First-principles data

When Cu₂GeS₂Te (Imm2) is calculated with PET-OMat-S (machine-learned potential), the shear modulus (Hill average) is 30.19 GPa, the Young's modulus (Hill average) is 78.19 GPa, the Poisson's ratio (Hill average) is 0.295, the longitudinal speed of sound in a polycrystal is 4.520 km/s, the transverse speed of sound in a polycrystal is 2.438 km/s and the elastic Debye temperature is 292.2 K. When PtNi₈ (I4/mmm) is calculated with MEAM (force field), the shear modulus (Hill average) is 84.80 GPa, the Young's modulus (Hill average) is 222.2 GPa, the elastic constant C11 is 314.6 GPa, the elastic constant C12 is 107.7 GPa, the elastic constant C13 is 163.9 GPa and the elastic constant C33 is 252.3 GPa. We ran SG4 on Ga4As2PBi (P-42m) and found that its shear modulus (Hill average) is 33.42 GPa, its Young's modulus (Hill average) is 85.24 GPa, its highest zone-centre vibration of the computed cell is 312.7 cm⁻¹, its energy of mixing from Ga4As3Bi and Ga4P3Bi in the P-43m structure is 2.637 meV/atom, its Poisson's ratio (Hill average) is 0.275 and its longitudinal speed of sound in a polycrystal is 4.306 km/s. When Pd₅Au (C2/m) is calculated with EAM (force field), the shear modulus (Hill average) is 43.11 GPa, the Young's modulus (Hill average) is 120.0 GPa, the Poisson's ratio (Hill average) is 0.392, the longitudinal speed of sound in a polycrystal is 4.257 km/s, the transverse speed of sound in a polycrystal is 1.795 km/s and the elastic Debye temperature is 244.6 K.